First-principles data

Within r2SCAN meta-GGA, an In atom (bonded to 5 O; to 6 O without the defect; 3.92 Å from the defect) at an O vacancy holding one H (charge -1; as H on metal; the missing O was bonded to 4 In; nearest metals In at 1.9 Å, In at 2.0 Å, In at 2.3 Å, In at 2.9 Å and Zn at 3.7 Å) in amorphous indium zinc oxide with an atomic In:Zn ratio of 5:1 (remark: such values missed their lab check, which had only other elements; a learned potential made the glass; it may ionize in a larger cell; metals trap two of the electrons, and in HSE06 such forms are almost never as stable as charge +1) is found to have a C_Q (e²qQ/h) of ¹¹⁵In of -286 MHz and a quadrupolar asymmetry of 0.84.

Within HSE06 on r2SCAN geometries, an In atom (bonded to 6 O; 3.32 Å from the defect) at an O vacancy holding one H (charge -1; as H on metal; the missing O was bonded to 2 In and 2 Ga; nearest metals In at 1.9 Å, Ga at 2.1 Å, In at 2.2 Å, Ga at 2.3 Å and Ga at 3.4 Å) in amorphous indium gallium oxide with an atomic In:Ga ratio of 2:1 (remark: such values missed their lab check, which had only other elements; a learned potential made the glass; it may ionize in a larger cell; metals trap two of the electrons, and in HSE06 such forms are almost never as stable as charge +1; includes a lasting rearrangement of the glass) is found to have a C_Q (e²qQ/h) of ¹¹⁵In of -163 MHz.

An In atom (bonded to 5 O at 2.04 to 2.23 Å) in amorphous indium gallium oxide with an atomic In:Ga ratio of 1:5 (melt-quench model no. 5, without defects) was studied in r2SCAN with semicore states (remark: such values missed their lab check, which had only other elements; a learned potential made the glass), where its C_Q (e²qQ/h) of ¹¹⁵In equals 356 MHz.

An In atom (bonded to 5 O; to 6 O without the defect; 2.44 Å from the defect) at an O vacancy (charge 0; the missing O was bonded to 3 In and 1 Ga; nearest metals In at 1.7 Å, Ga at 2.1 Å, In at 2.3 Å, In at 2.4 Å and Ga at 3.0 Å) in amorphous indium gallium oxide with an atomic In:Ga ratio of 1:2 was studied in HSE06 on r2SCAN geometries (remark: such values missed their lab check, which had only other elements; a learned potential made the glass), where its C_Q (e²qQ/h) of ¹¹⁵In equals -259 MHz.